Computed values

transition-state theory with Eckart tunneling on PBE0-D3(BJ)//ωB97X-D3(BJ) run on the gas-phase protolysis WO(CH3O)3Cl + CH3OH → WO(CH3O)4 + HCl (remark: the same calculation in ωB97M-V missed its lab check on rates) finished: log10 of the rate constant in cm³ molecule⁻¹ s⁻¹ (100 °C, high-pressure limit) = -15.5, log10 of the rate constant in cm³ molecule⁻¹ s⁻¹ (200 °C, high-pressure limit) = -15.3, log10 of the rate constant in cm³ molecule⁻¹ s⁻¹ (300 °C, high-pressure limit) = -15.2, log10 of the rate constant in cm³ molecule⁻¹ s⁻¹ (400 °C, high-pressure limit) = -15.2
transition-state theory with Eckart tunneling on PBE0-D3(BJ)//ωB97X-D3(BJ) run on the gas-phase ligand exchange SiH(CH3)2(N(CH3)2) + AlH3 → SiH2(CH3)(N(CH3)2) + AlH2(CH3) (remark: not checked against measurements) finished: log10 of the rate constant in cm³ molecule⁻¹ s⁻¹ (100 °C, high-pressure limit) = -20.7, log10 of the rate constant in cm³ molecule⁻¹ s⁻¹ (200 °C, high-pressure limit) = -19.4, log10 of the rate constant in cm³ molecule⁻¹ s⁻¹ (300 °C, high-pressure limit) = -18.6, log10 of the rate constant in cm³ molecule⁻¹ s⁻¹ (400 °C, high-pressure limit) = -17.9
transition-state theory with Eckart tunneling on PW6B95-D3(BJ)//ωB97X-D3(BJ) run on the gas-phase oxidative addition CoCl2 + SiH2Cl2 → Co(SiH2Cl)Cl3 (remark: the same calculation in ωB97M-V missed its lab check on rates; needs a change of spin, so may be far slower; may be far slower at low pressure; a path in another spin may be far faster) finished: log10 of the rate constant in cm³ molecule⁻¹ s⁻¹ (100 °C, sextet path, high-pressure limit) = -65.5, log10 of the rate constant in cm³ molecule⁻¹ s⁻¹ (200 °C, sextet path, high-pressure limit) = -54.4, log10 of the rate constant in cm³ molecule⁻¹ s⁻¹ (300 °C, sextet path, high-pressure limit) = -47.1, log10 of the rate constant in cm³ molecule⁻¹ s⁻¹ (400 °C, sextet path, high-pressure limit) = -42.0
transition-state theory with Eckart tunneling on r2SCAN-D4//ωB97X-D3(BJ) run on gas-phase oxidative addition Mo(EtCp)2 + NH3 → MoH(EtCp)2(NH2) (remark: the same calculation in ωB97M-V missed its lab check on rates; needs a change of spin, so may be far slower; another path, which needs no crossing of spins, may set the rate; may be far slower at low pressure) finished: log10 of the rate constant in cm³ molecule⁻¹ s⁻¹ (100 °C, singlet path, high-pressure limit) = -22.0, log10 of the rate constant in cm³ molecule⁻¹ s⁻¹ (200 °C, singlet path, high-pressure limit) = -20.6, log10 of the rate constant in cm³ molecule⁻¹ s⁻¹ (300 °C, singlet path, high-pressure limit) = -19.5, log10 of the rate constant in cm³ molecule⁻¹ s⁻¹ (400 °C, singlet path, high-pressure limit) = -18.8
transition-state theory with Eckart tunneling on PW6B95-D3(BJ)//ωB97X-D3(BJ) run on vapor-phase conversion of Ti(CH3)Cl3 and Zn(C2H5)2 into Ti(C2H5)(CH3)Cl2 and Zn(C2H5)Cl by exchange of ligands (remark: not checked against measurements; part of the path wasn't followed, so the barrier may be higher; overstated, as the saddle lies below the reactants) finished: log10 of the rate constant in cm³ molecule⁻¹ s⁻¹ (100 °C, high-pressure limit) = -15.8, log10 of the rate constant in cm³ molecule⁻¹ s⁻¹ (200 °C, high-pressure limit) = -15.9, log10 of the rate constant in cm³ molecule⁻¹ s⁻¹ (300 °C, high-pressure limit) = -15.9, log10 of the rate constant in cm³ molecule⁻¹ s⁻¹ (400 °C, high-pressure limit) = -15.9
transition-state theory with Eckart tunneling on r2SCAN-D4//ωB97X-D3(BJ) run on gas-phase ligand exchange Al(CH3CH(CH3)O)(CH3)2 + GeH4 → AlH(CH3)2 + GeH3OCH(CH3)2 (remark: not checked against measurements; in ωB97M-V at 300 °C it's limited by the products' separation, so only an upper bound) finished: log10 of the rate constant in cm³ molecule⁻¹ s⁻¹ (100 °C, high-pressure limit) = -25.9, log10 of the rate constant in cm³ molecule⁻¹ s⁻¹ (200 °C, high-pressure limit) = -22.1, log10 of the rate constant in cm³ molecule⁻¹ s⁻¹ (300 °C, high-pressure limit) = -19.6, log10 of the rate constant in cm³ molecule⁻¹ s⁻¹ (400 °C, high-pressure limit) = -18.1
transition-state theory with Eckart tunneling on r2SCAN-D4//ωB97X-D3(BJ) run on reaction of WH3F3 with H2 to form WH4F2 and HF in the gas phase (remark: the same calculation in ωB97M-V missed its lab check on rates) finished: log10 of the rate constant in cm³ molecule⁻¹ s⁻¹ (100 °C, high-pressure limit) = -28.2, log10 of the rate constant in cm³ molecule⁻¹ s⁻¹ (200 °C, high-pressure limit) = -24.8, log10 of the rate constant in cm³ molecule⁻¹ s⁻¹ (300 °C, high-pressure limit) = -22.6, log10 of the rate constant in cm³ molecule⁻¹ s⁻¹ (400 °C, high-pressure limit) = -21.0
transition-state theory with Eckart tunneling on r2SCAN-D4//ωB97X-D3(BJ) run on gas-phase protolysis Hf(N(CH3)2)3Cp + N2H4 → Hf(N(CH3)2)2(NH2NH)Cp + HN(CH3)2 (remark: the same calculation in ωB97M-V missed its lab check on rates) finished: log10 of the rate constant in cm³ molecule⁻¹ s⁻¹ (100 °C, high-pressure limit) = -18.2, log10 of the rate constant in cm³ molecule⁻¹ s⁻¹ (200 °C, high-pressure limit) = -17.8, log10 of the rate constant in cm³ molecule⁻¹ s⁻¹ (300 °C, high-pressure limit) = -17.4, log10 of the rate constant in cm³ molecule⁻¹ s⁻¹ (400 °C, high-pressure limit) = -17.1
transition-state theory with Eckart tunneling on PBE0-D3(BJ)//ωB97X-D3(BJ) run on bimolecular gas-phase abstraction step GeH3 + SiH2I2 → GeH3I + SiH2I finished: log10 of the rate constant in cm³ molecule⁻¹ s⁻¹ (100 °C, high-pressure limit) = -14.0, log10 of the rate constant in cm³ molecule⁻¹ s⁻¹ (200 °C, high-pressure limit) = -13.8, log10 of the rate constant in cm³ molecule⁻¹ s⁻¹ (300 °C, high-pressure limit) = -13.6, log10 of the rate constant in cm³ molecule⁻¹ s⁻¹ (400 °C, high-pressure limit) = -13.5
transition-state theory with Eckart tunneling on PBE0-D3(BJ)//ωB97X-D3(BJ) run on reaction of WO2ClF with HF to form WO2F2 and HCl in the gas phase (remark: the same calculation in ωB97M-V missed its lab check on rates) finished: log10 of the rate constant in cm³ molecule⁻¹ s⁻¹ (100 °C, high-pressure limit) = -18.0, log10 of the rate constant in cm³ molecule⁻¹ s⁻¹ (200 °C, high-pressure limit) = -17.1, log10 of the rate constant in cm³ molecule⁻¹ s⁻¹ (300 °C, high-pressure limit) = -16.4, log10 of the rate constant in cm³ molecule⁻¹ s⁻¹ (400 °C, high-pressure limit) = -16.0
transition-state theory with Eckart tunneling on PBE0-D3(BJ)//ωB97X-D3(BJ) run on gas-phase abstraction Rh(EtCp)(CO)2 + H → Rh(cyclo[C(CH2CH2)CHCHCHCH])(CO)2 + H2 (remark: not checked against measurements) finished: log10 of the rate constant in cm³ molecule⁻¹ s⁻¹ (100 °C, high-pressure limit) = -14.7, log10 of the rate constant in cm³ molecule⁻¹ s⁻¹ (200 °C, high-pressure limit) = -13.9, log10 of the rate constant in cm³ molecule⁻¹ s⁻¹ (300 °C, high-pressure limit) = -13.3, log10 of the rate constant in cm³ molecule⁻¹ s⁻¹ (400 °C, high-pressure limit) = -12.9
transition-state theory with Eckart tunneling on r2SCAN-D4//ωB97X-D3(BJ) run on the gas-phase oxygen transfer Mo(CH2CHCHCH2)2 + N2O → MoO(CH2CHCHCH2)2 + N2 (remark: the same calculation in ωB97M-V missed its lab check on rates; needs a change of spin, so may be far slower; overstated, as the saddle lies below the reactants; a far lower saddle may exist) finished: log10 of the rate constant in cm³ molecule⁻¹ s⁻¹ (100 °C, triplet path, high-pressure limit) = -9.4, log10 of the rate constant in cm³ molecule⁻¹ s⁻¹ (200 °C, triplet path, high-pressure limit) = -9.5, log10 of the rate constant in cm³ molecule⁻¹ s⁻¹ (300 °C, triplet path, high-pressure limit) = -9.9, log10 of the rate constant in cm³ molecule⁻¹ s⁻¹ (400 °C, triplet path, high-pressure limit) = -10.3